Pt2PdNi4 in R3m
functional: PET-OMat-S (machine-learned potential)
bulk modulus: 204 GPa

Y3Fe4B4C3 in I4/mmm
functional: DFT-PBEsol
bulk modulus: 178 GPa

Cu2BiO3 in P21/c
functional: DFT-PBEsol
bulk modulus: 107 GPa

Rh2Ga5 in C2/c
functional: PET-OMAD-S (machine-learned potential)
bulk modulus: 114 GPa

Pb6S5 in C2/m
functional: DFT-PBEsol
bulk modulus: 45 GPa

MgZn5GeO8 in Immm
functional: rigid-ion Morse (force field)
bulk modulus: 160 GPa

Ni2AgSn4 in R-3m
functional: PET-OMat-S (machine-learned potential)
bulk modulus: 74 GPa

Rb2K2LiAgAs2 in P-1
functional: DFT-PBEsol
bulk modulus: 19 GPa

NbAu in P4/mmm
functional: PET-OMat-S (machine-learned potential)
bulk modulus: 174 GPa

Ca3PClBr2 in P4/mmm
functional: PBEsol+D3(BJ)
bulk modulus: 44 GPa

Ra2LuSbO6 in Fm-3m
functional: PET-MAD-S 1.6 (machine-learned potential)
bulk modulus: 121 GPa

WRu3 in I4/mmm
functional: MACE-MPA-0 (machine-learned potential)
bulk modulus: 318 GPa